According to RPBE-D3//r2SCAN+rVV10, Cp2Ru on the clean InAs(110) surface (coverage 0.64 per nm², intact) (remark: the same calculation in r2SCAN+rVV10 missed its lab check) has a binding energy to the surface (negative if bound) of -0.60 eV. According to HISS, an H interstitial near the HfO2/GaN(0001) interface (1.0 Å into the amorphous HfO2 from interface 1, the Ga face, (0001), of GaN against HfO2, bonded to 1 O at charge +1, bonded to 2 Hf at charge -1) (remark: one site in one model; a metastable level in HSE06; the H stays a proton, with its electrons on the stack's own atoms; not converged with the cell's size; the same calculation in HSE06 missed its lab check) has an Et − Ev (0/-1), GaN of 1.63 eV. At the DD-r2SCAN level, P on Si's site next to a vacancy of Si in alpha-quartz SiO2 (space group P3221) (net spin 1 μB at charge 0 and 0 μB at charge -1, in a metastable form at charge 0) (remark: such values missed their lab check) shows a photoluminescence linewidth at 0 K for recombination of a conduction-band electron with the defect in charge state 0 of 0.87 eV. According to optB88-vdW on rev-vdW-DF2 geometries, an ordered monolayer of the alkyne C8H6 (R-C≡CH → RCC* + ½ H2, R = phenyl) on adsorbate-free Ag(111) surface (4.63 molecules per nm², 2 per cell) (remark: not checked against measurements; noisy by about 0.05 eV) has a surface work function prior to functionalisation of 4.79 eV. According to harmonic transition-state theory on RPBE//rev-vdW-DF2, C2H5* → C2H4* + H* on Rh(100) has a 200 °C forward rate constant, log10(k/s⁻¹) of 10.3, a 300 °C forward rate constant, log10(k/s⁻¹) of 10.8, a 400 °C forward rate constant, log10(k/s⁻¹) of 11.1 and a log₁₀(k_−1/s⁻¹), reverse step, per site with θ = 1 for each reacting adsorbate, T = 300 °C of 7.4. According to rev-vdW-DF2//r2SCAN+rVV10, octafluorocyclobutane adsorbed on bare InP(110) (coverage 0.68 per nm², intact) (remark: the same calculation in r2SCAN+rVV10 missed its lab check) has a binding energy to the surface (negative if bound) of -0.31 eV. At the DD-r2SCAN level, N on O's site next to interstitial H in Si2N2O (space group Cmc21) (in its lowest form at each charge) (remark: the supercell may bias an open shell's anisotropy; not checked against measurements) shows a lowest diagonal component of the elastic dipole tensor in its principal axes, for charge state +1 and a Fermi level at the valence band edge (positive if it swells the crystal) of -1.6 eV, an elastic dipole tensor, middle principal component, q = +1, EF at VBM, positive if the defect expands the lattice of -1.2 eV and a largest principal elastic dipole component, q = +1, Fermi level referenced to and set at the VBM (positive sign for lattice dilation) of 0.3 eV. At the ωB97M-V/C-PCM//B3LYP-D4 with no outer waters level, the electrode reaction [TiF5(OH)]²⁻ + H⁺ + e⁻ = [TiF5(H2O)]²⁻ (aq) (remark: the same calculation in ωB97M-V/SMD missed its lab check) shows an E⁰ vs. standard hydrogen electrode of -0.48 V. At the HISS level, V_O defect in amorphous Sn-Zn oxide, Sn/Zn = 1/1 (mean over sites) (remark: a learned potential made the glass; not checked against measurements) shows a lowest single-hop barrier, charge +2, vacancy moving of 0.60 eV. According to r2SCAN on HSE06 geometries, a magnesium atom occupying a titanium lattice site adjacent to an oxygen vacancy defect in tetragonal SrTiO3 (space group I4/mcm) (charge +1, spin 1/2, on the O site with 4 Sr and 2 Ti at a mean 2.49 Å, about C1 symmetry, nucleus: O with 2 Ti at 1.93 to 2.02 Å and 3 Sr at 2.65 to 2.85 Å, 2.85 Å from the atom with the most spin) (remark: this charge is never the stable one; some of the distortion may be the host's own; in a test radical the isotropic part was over 25% off the all-electron value) has an isotropic part of the ¹⁷O hyperfine tensor of -8.00 MHz and an A_dip(¹⁷O) (A∥ = A_iso + 2A_dip) of -7.41 MHz. At the r2SCAN+rVV10 on r2SCAN geometries level, an Ni atom inserted into amorphous HfSiO4 (charge 0, mean over cells' lowest sites) (remark: not checked against measurements; a learned potential made the glass) shows a dissolution energy relative to bulk Ni of 1.74 eV and a solution energy relative to a free Ni atom of -3.11 eV. At the r2SCAN on r2SCAN+rVV10 geometries level, a Si atom (bonded to 3 C and Cl) of intact adsorbed SiMe3Cl on pristine Cu2O(111) (coverage 0.81 per nm²) (remark: another termination may be more stable; the surface is metastable, as it has a lower form; includes a rearrangement of the slab; at best metastable, as a reacted form is lower; less sure, as electrons probably drifted into a level that the hole pulls down) shows an atoms-in-molecules (AIM) charge on Si with the core vacancy present and its charge counted of 1.80 e and a number of electrons gained by the adsorbate on core-hole formation from Bader analysis, which overestimates the charge transfer of 0.22. According to DFT-PBEsol, atomic nitrogen adsorbed on the (110) surface of NiAl (space group Pm-3m) (unreconstructed, with the step along [1-11], on the vicinal (5 4 -1) surface with terraces 10.5 Å wide, one N per 9.9 Å of step, with N at the step, bonded to 1 Ni of the step's edge, 1 Al of the step's edge and 1 Al of the terrace) (remark: not checked against measurements; on a coarse k-mesh; may be a saddle) has an energy above the most favorable binding site at the step of 0.20 eV. At the rev-vdW-DF2//r2SCAN+rVV10 level, the etch step (*N)SiF3 + HCl(g) → *NH + SiClF3(g) (HCl breaking the last Si-N back bond; once the site has reacted with 2 HF) on Si3N4 (amorphous, surface NH2: 4.3 nm⁻², surface NH: 4.3 nm⁻²) (at the Si that starts bonded to F at 1.57, F at 1.58, F at 1.59 and N at 1.68 Å, whose 1.68 Å bond breaks, 1.16 nm² cell) (remark: not checked against measurements; a proton is already shared or passed in the adsorbed state; one patch of a glass that a learned potential made; one site of one small amorphous model; the reference surface relaxed to a lower form; the surface is metastable, as it has a lower form) shows an E_ads = E(surface + reactant) − E(surface) − E(reactant) of -1.03 eV. At the HSE06 on r2SCAN geometries level, a Ga atom (neighbours O at 1.90, 1.91, 1.97, 2.00 and 2.03 Å; H at 2.02 Å; nearest metal Ga at 2.81 Å; 1.86 Å from the defect) at an O vacancy holding one H (charge 0; as H on metal; the missing O was bonded to 3 Ga; nearest metals Ga at 1.9 Å, Ga at 1.9 Å, Ga at 2.5 Å, Ga at 3.3 Å and Ga at 3.5 Å) in amorphous InGaO_x (In/Ga = 1/5) (remark: not checked against measurements; a learned potential made the glass; this method's Ga and In couplings were 30 to 70% too small in two measured radicals; the isotropic part lacks core polarization; this form is never the stable one in HSE06) shows an a_iso for ⁶⁹Ga of 77.1 MHz, a gallium-69 principal hyperfine value of least magnitude of 73.3 MHz, a ⁶⁹Ga hyperfine principal value (intermediate in magnitude) of 73.5 MHz and a ⁶⁹Ga hyperfine principal value (largest in magnitude) of 84.4 MHz. According to HSE06+rVV10 on r2SCAN+rVV10 geometries, one vanadium atom on an unsupported 1H-MoSe2 monolayer with two neighbouring columns of selenium removed (where it lands, in a periodic sheet of 77 atoms) has an absolute HOMO level on the vacuum scale, atom side of -5.51 eV and a LUMO level, with the atom-side vacuum level as zero of -4.57 eV. At the PBEsol on HSE06 geometries level, a carbon atom occupying an oxygen lattice site adjacent to a calcium atom occupying a zirconium lattice site in monoclinic ZrO2 (space group P2_1/c) (charge -1, spin 1/2, on the O site with 3 Zr at a mean 2.09 Å, about C1 symmetry, nucleus: Zr with 7 O at 2.05 to 2.27 Å, 3.13 Å from the atom with the most spin) (remark: the isotropic part lacks core polarization) shows a Zr-91 spin-dipolar hyperfine constant A_dip (A∥ = A_iso + 2A_dip) of -2.46 MHz. At the r2SCAN+rVV10 level, SiH2(NHtBu)2 adsorbed on bare Ta(110) (coverage 0.81 per nm², intact) (remark: at best metastable, as a reacted form is lower in r2SCAN+rVV10) shows a surface deformation energy of 0.61 eV, a deformation energy of the adsorbate of 2.35 eV, an interaction energy (E_int) of the distorted fragments, adsorbate and surface of -6.47 eV and a nonlocal dispersion contribution to the adsorption energy of -0.91 eV. At the HISS level, interstitial C near the a-Al2O3/a-InGaZn4O7 interface (0.1 Å into the amorphous Al2O3 from interface 2, bonded to 2 O + 1 Zn at charge +3, bonded to 1 Ga + 1 O + 1 Zn at charge 0) (remark: one site in one model; one charge is only metastable; includes a wider rearrangement of the stack; the defect moves or rebonds away from this site; the same calculation in HSE06 missed its lab check) shows a (+2/+1) charge transition level above the VBM of amorphous InGaZn4O7 of 5.45 eV and a (+2/0) charge transition level above the VBM of amorphous InGaZn4O7 of 4.45 eV. At the r2SCAN+rVV10 level, ZrO2 + 12.5 at.% La (cation basis), orthorhombic Pbca, antipolar, with 3.12% of O sites empty to balance the dopant charge (clamped to the polar phase's (001) plane at +2% biaxial strain, in its own lowest orientation, one quasi-random Zr28La4O62 cell) shows a cell volume divided by the number of cation sites of 35.72 Å³ and an in-plane film stress, averaged over the two in-plane directions (tensile > 0) of 3.8 GPa. According to r2SCAN ΔSCF on r2SCAN+rVV10 geometries, an N atom (in N2, which has no bond to the surface; bonded to N; one of 2 alike) of reacted N2O (split into N2 (with no bond to the surface) and O (on Si)) on (100)-oriented Si0.5Ge0.5 in the 2×1 dimer reconstruction with one chemisorbed Cl at every dimer atom (coverage 0.82 per nm²) (remark: one random arrangement of the alloy; other products may be lower; less sure, as electrons probably drifted into a level that the hole pulls down; a charge-transfer final state, so the main line may lie higher) has a binding energy Eb of the nitrogen 1s level with respect to the vacuum level of the surface without adsorbates (calibrated to one measured line) of 406.82 eV. According to rev-vdW-DF2, solid Os(C7H10)(C6H6) (C7H10 has SMILES CC1=CCCC=C1) (molecular crystal, space group P212121, 4 formula units per primitive cell, hypothetical packing copied from the Ru analogue) (remark: this method missed its lab check on differences between like compounds; melting and decomposition are ignored; this method overstates metal-organics' vapor pressures, on average over tenfold; this functional's sublimation energies depend on the pseudopotentials) has a log₁₀[p_vap(25 °C)/Pa] of -0.9, a log₁₀[p_vap(50 °C)/Pa] of 0.4, a log₁₀[p_vap(100 °C)/Pa] of 2.4, a log₁₀[p_vap(150 °C)/Pa] of 4.0 and a temperature at which the vapour pressure of the solid reaches 1 Torr of 365 K. According to HSE06 on r2SCAN+rVV10 geometries, layered hexagonal (held flat) GaN with In on 16.7% of the cation sites (clamped to the wurtzite phase's (0001) plane at +3% biaxial strain, one quasi-random Ga40In8N48 cell) (remark: not checked against measurements) has a relative energy (wurtzite film = 0) of 421.7 meV per formula unit. At the DD-r2SCAN level, B on Al's site next to Ca on Al's site in wurtzite AlN (space group P63mc) (in its lowest form at each charge) (remark: not checked against measurements) shows a relaxation volume in charge state 0 of 8.4 Å³, a slope of the defect formation energy versus biaxial strain in the (001) plane (tensile positive) for charge state 0 of -246 meV/%, a strain sensitivity of the defect formation energy under [100] uniaxial tensile stress, signed minimum over orientations (q = 0) of -132 meV/% and a highest slope of formation energy vs. tensile strain among defect orientations, uniaxial stress along [100], charge 0 of 1 meV/%. According to DFT-r2SCAN, Pb on Zn's site in ZnInGaO4 (space group R3m) (ordered model, charge +2) has a Pb self-force constant along the softest principal axis of 22.8 eV/Å², an intermediate principal on-site spring constant k_mid of lead of 22.8 eV/Å² and a maximum principal value of the onsite force-constant tensor Φii of the lead atom of 24.8 eV/Å². At the RPBE level, WSi2 (C11b), (112)[1-10] symmetric tilt GB, Ni on W site (one solute atom per 0.82 nm²) (remark: not checked against measurements) shows an energy of the solute at its most stable segregation site minus that on a substitutional site in bulk WSi2 of -0.45 eV. At the ωB97M-V/SMD//B3LYP-D4 level, the splitting of Si(OSiH3)(OH)2-OH (model cluster for SiO2) at its Si–O bond by the HF2⁻ anion together with the NH4⁺ cation in aqueous medium (3 further explicit waters, etchant at 1 mol/L, its parts already together, associative path) (remark: this method missed its lab check; the vibrations don't confirm a saddle) shows a ΔG‡(TS2, H transfer) measured from the separated reactants at 25 °C of 34.4 kJ mol⁻¹. According to DFT-r2SCAN, Mn at the Ru(0001)/N-terminated wurtzite AlN(000-1) coincidence interface (substituting on the most open Ru site, one solute atom per 0.76 nm², matched at 4:3 surface cells, rotated by 30°, AlN strained by 0.5% and 0.5%) (remark: not checked against measurements; an idealized interface, with no sites tried inside the AlN) has a segregation energy relative to a substitutional site in bulk Ru (negative = favorable segregation) of -0.75 eV. At the DFT (LDA) level, a WSe2 multilayer of 6 layers stacked AbA/CaC/BcB/CaC/AbA/BcB from the bottom up (sites lettered from the bottom, anions in capitals) (remark: not checked against measurements) shows a lattice constant set equal to that of the freestanding monolayer of 3.252 angstrom, an electrostatic potential difference (vacuum above minus vacuum below) of -65.4 mV and a perpendicular 2D polarization P⊥ (positive from bottom to top) of -0.579 pC/m. At the r2SCAN on r2SCAN+rVV10 geometries level, a surface Ta atom (bonded to 5 N, and to C of the adsorbate; 0.6 Å below the adsorbate-free surface's top heavy atom; one of 3 alike) beside intact adsorbed hexafluorobutadiene on clean cubic TaN(100) in a distorted geometry (coverage 0.65 per nm²) (remark: the thin slab distorts; the surface is metastable, as it has a lower form; at best metastable, as a reacted form is lower) shows a Q_Bader of Ta (ground state) of 1.91 e, an atoms-in-molecules (AIM) charge on Ta with the core vacancy present and its charge counted of 1.40 e and a spread of the Ta 4f7/2 initial-state shifts across like atoms (highest minus lowest) of 0.21 eV. At the r2SCAN ΔSCF on r2SCAN+rVV10 geometries level, an F atom (in F2N; bonded to N; F-N 1.39 Å) of reacted NF3 (split into F2N (on N) and F (on Hf)) on aminated m-HfO2(001) (3.8 μ-NH2 nm⁻², 3.8 μ-OH nm⁻²) (coverage 0.95 per nm²) (remark: not checked against measurements; the surface is metastable, as it has a lower form; other products may be lower) shows an initial-state contribution to the F 1s core-level shift relative to F bonded to N in gas-phase NF3 of -0.95 eV. At the DFT-r2SCAN level, Pd at the Σ9 (111)/(-1-15)[1-10] asymmetric tilt grain boundary in fcc Cu (substituting for Cu 3.2 Å from the boundary plane, one solute atom per 1.00 nm²) (remark: this method missed its lab check) shows a segregation energy relative to a substitutional site in bulk Cu (negative = favorable segregation) of -0.16 eV.